First-principles data

Y8SiSe3S4 (R-3m), neutral S vacancy (site 2 of 2), 32-atom cell | r2SCAN | avg. 1NN radial relaxation around the defect (+ outward, − inward): 0.016 Å | maximum host-atom displacement: 0.041 Å
Cd$_{3}$Zn$_{3}$S$_{4}$Te$_{2}$ (P3m1), neutral missing sulfur atom (site 2 of 4), 36 atoms per supercell | HSE06 | avg. 1NN radial relaxation around the defect (+ outward, − inward): -0.303 Å | maximum host-atom displacement: 0.406 Å
PbCd$_{5}$S$_{3}$Se$_{3}$ (Cm), neutral missing selenium atom (site 3 of 3), 36 atoms per supercell | HSE06 | avg. 1NN radial relaxation around the defect (+ outward, − inward): -0.283 Å | maximum host-atom displacement: 0.729 Å
Ba2CdSe2F2 (P-4m2), neutral Ba vacancy, 28-atom cell | r2SCAN | avg. 1NN radial relaxation around the defect (+ outward, − inward): 0.282 Å | maximum host-atom displacement: 0.288 Å